Computed values

Compound & Case & Method & Remark & Result \\
\hline
HCl adsorbed on Si(110), with one H on each top Si atom & coverage 0.80 per nm², intact & r2SCAN+rVV10 & - & slab deformation energy 0.00 eV; ΔE_def of the adsorbate 0.00 eV; interaction term of the adsorption energy, with adsorbate and surface in their deformed geometries -0.14 eV; E_ads,nl (nonlocal dispersion part of the adsorption energy) -0.07 eV; ΔZPVE upon adsorption 0.02 eV; highest harmonic ν̃ of the adsorbate 2829 cm⁻¹ \\
Ti(NMe2)4 adsorbed on bare cubic TaN(100), distorted & coverage 0.65 per nm², intact & r2SCAN+rVV10 & partly dissociated, with a bond stretched by over 18%; the thin slab distorts; the surface is metastable, as it has a lower form & slab deformation energy 0.82 eV; ΔE_def of the adsorbate 3.53 eV; interaction term of the adsorption energy, with adsorbate and surface in their deformed geometries -8.43 eV; E_ads,nl (nonlocal dispersion part of the adsorption energy) -1.26 eV \\
adsorbed GeH₂ on hydroxylated alpha-Al₂O₃(0001), 15.3 bridging OH/nm² & adsorbed as the whole molecule, 0.73 per square nanometre & r2SCAN+rVV10 & - & slab deformation energy 0.25 eV; ΔE_def of the adsorbate 0.00 eV; interaction term of the adsorption energy, with adsorbate and surface in their deformed geometries -1.90 eV; E_ads,nl (nonlocal dispersion part of the adsorption energy) -0.21 eV; ΔZPVE upon adsorption 0.11 eV; highest harmonic ν̃ of the adsorbate 1836 cm⁻¹ \\
W(CO)₆ adsorbed on silanol-terminated α-cristobalite SiO₂(101), 4.9 single (non-geminal) silanols per nm² & adsorbed as the whole molecule, 0.61 per square nanometre & r2SCAN+rVV10 & - & slab deformation energy 0.02 eV; ΔE_def of the adsorbate 0.01 eV; interaction term of the adsorption energy, with adsorbate and surface in their deformed geometries -0.60 eV; E_ads,nl (nonlocal dispersion part of the adsorption energy) -0.37 eV \\
N2 adsorbed on amorphous HfO2 with 6.7 OH per nm² & coverage 0.84 per nm², intact & r2SCAN+rVV10 & one small patch, and a learned potential made the glass & slab deformation energy 0.02 eV; ΔE_def of the adsorbate 0.00 eV; interaction term of the adsorption energy, with adsorbate and surface in their deformed geometries -0.33 eV; E_ads,nl (nonlocal dispersion part of the adsorption energy) -0.16 eV; ΔZPVE upon adsorption 0.03 eV; highest harmonic ν̃ of the adsorbate 2422 cm⁻¹ \\
SiH2(NHtBu)2 adsorbed on β-Si3N4(0001) with 6.0 F and 6.0 NH per nm² & adsorbed as the whole molecule, 0.67 per square nanometre & r2SCAN+rVV10 & - & slab deformation energy 0.02 eV; ΔE_def of the adsorbate 0.03 eV; interaction term of the adsorption energy, with adsorbate and surface in their deformed geometries -0.76 eV; E_ads,nl (nonlocal dispersion part of the adsorption energy) -0.51 eV \\
W(CO)₆ on the TiN(111) surface passivated by 1 ML of oxygen in the next nitrogen lattice sites, a third of it O-H groups and the rest bare O & adsorbed as the whole molecule, 1.08 per square nanometre & r2SCAN+rVV10 & an idealized termination & slab deformation energy 0.01 eV; ΔE_def of the adsorbate 0.01 eV; interaction term of the adsorption energy, with adsorbate and surface in their deformed geometries -0.54 eV; E_ads,nl (nonlocal dispersion part of the adsorption energy) -0.32 eV \\
OH adsorbed on AlN(0001) with NH₂ on 3/4 of the top Al atoms and NH₃ on the remaining 1/4 & adsorbed as the whole molecule, 1.00 per square nanometre & r2SCAN+rVV10 & the slab has an unscreened polarization field & slab deformation energy 0.32 eV; ΔE_def of the adsorbate 0.00 eV; interaction term of the adsorption energy, with adsorbate and surface in their deformed geometries -1.09 eV; E_ads,nl (nonlocal dispersion part of the adsorption energy) -0.08 eV; ΔZPVE upon adsorption 0.09 eV; highest harmonic ν̃ of the adsorbate 3794 cm⁻¹ \\
N,N'-diisopropyl-N'',N''-dimethylguanidine adsorbed on bare Cu(111) & adsorbed as the whole molecule, 0.67 per square nanometre & r2SCAN+rVV10 & - & slab deformation energy 0.13 eV; ΔE_def of the adsorbate 0.85 eV; interaction term of the adsorption energy, with adsorbate and surface in their deformed geometries -2.41 eV; E_ads,nl (nonlocal dispersion part of the adsorption energy) -0.85 eV \\
SiMeCl3 adsorbed on bare CoSi2(111), ending in a Si-Co-Si trilayer & adsorbed as the whole molecule, 0.91 per square nanometre & r2SCAN+rVV10 & at best metastable, as a reacted form is lower in r2SCAN+rVV10 & slab deformation energy 0.00 eV; ΔE_def of the adsorbate 0.00 eV; interaction term of the adsorption energy, with adsorbate and surface in their deformed geometries -0.42 eV; E_ads,nl (nonlocal dispersion part of the adsorption energy) -0.31 eV \\
Mo(C₆H₆)₂ on H-covered Co(0001) (θ_H = 1 ML, fcc hollows) & adsorbed as the whole molecule, 1.19 per square nanometre & r2SCAN+rVV10 & - & slab deformation energy 0.00 eV; ΔE_def of the adsorbate 0.00 eV; interaction term of the adsorption energy, with adsorbate and surface in their deformed geometries -0.95 eV; E_ads,nl (nonlocal dispersion part of the adsorption energy) -0.54 eV \\
CH4 adsorbed on hydroxylated wurtzite ZnO(0001), with 5.6 bridging OH per nm² & coverage 0.92 per nm², intact & r2SCAN+rVV10 & the slab has an unscreened polarization field & slab deformation energy 0.00 eV; ΔE_def of the adsorbate 0.00 eV; interaction term of the adsorption energy, with adsorbate and surface in their deformed geometries -0.24 eV; E_ads,nl (nonlocal dispersion part of the adsorption energy) -0.14 eV; ΔZPVE upon adsorption 0.03 eV; highest harmonic ν̃ of the adsorbate 3125 cm⁻¹ \\
BF3 adsorbed on hydroxylated bixbyite Y2O3(111), with 3.1 bridging OH per nm² & coverage 0.52 per nm², intact & r2SCAN+rVV10 & - & slab deformation energy 0.56 eV; ΔE_def of the adsorbate 2.49 eV; interaction term of the adsorption energy, with adsorbate and surface in their deformed geometries -6.15 eV; E_ads,nl (nonlocal dispersion part of the adsorption energy) -0.23 eV; ΔZPVE upon adsorption 0.02 eV; highest harmonic ν̃ of the adsorbate 1164 cm⁻¹ \\
AlMe3 adsorbed on a free monolayer of MoS2, with one top S in 16 missing & adsorbed as the whole molecule, 0.72 per square nanometre & r2SCAN+rVV10 & - & slab deformation energy 0.00 eV; ΔE_def of the adsorbate 0.09 eV; interaction term of the adsorption energy, with adsorbate and surface in their deformed geometries -0.74 eV; E_ads,nl (nonlocal dispersion part of the adsorption energy) -0.37 eV \\
HCOOH adsorbed on bare RuO2(110) & coverage 0.85 per nm², intact & r2SCAN+rVV10 & the slab's magnetism is unchecked; the slab's magnetism is probably much exaggerated; at best metastable, as a reacted form is lower in r2SCAN+rVV10 & slab deformation energy 0.10 eV; ΔE_def of the adsorbate 0.10 eV; interaction term of the adsorption energy, with adsorbate and surface in their deformed geometries -1.69 eV; E_ads,nl (nonlocal dispersion part of the adsorption energy) -0.27 eV; ΔZPVE upon adsorption 0.06 eV; highest harmonic ν̃ of the adsorbate 3260 cm⁻¹ \\
SiMe2(NMe2)2 adsorbed on Ir(111), with a quarter layer of O in fcc hollows (2×2) & adsorbed as the whole molecule, 0.98 per square nanometre & r2SCAN+rVV10 & - & slab deformation energy 0.05 eV; ΔE_def of the adsorbate 0.55 eV; interaction term of the adsorption energy, with adsorbate and surface in their deformed geometries -2.25 eV; E_ads,nl (nonlocal dispersion part of the adsorption energy) -0.85 eV \\